Calculated properties

Task: estimate the DFT (PBEsol) result for Nb3Co4Al5 (space group Pm).
Answer: mean nearest-neighbour (NN) distance of niobium for a coordination number of 12 2.689 Å

Q: What does DFT (PBEsol) give for orthorhombic ordered Ta₀.₅Nb₀.₅W₃Si₃Ge (space group Fmm2, #42)?
A: The mean nearest-neighbour (NN) distance of niobium for a coordination number of 12 is 2.799 Å.

Task: estimate the DFT (PBE) result for TiNb2Al8 (space group C2/m).
Answer: mean nearest-neighbour (NN) distance of niobium for a coordination number of 12 2.856 Å and mean nearest-neighbour (NN) distance of titanium for a coordination number of 12 2.839 Å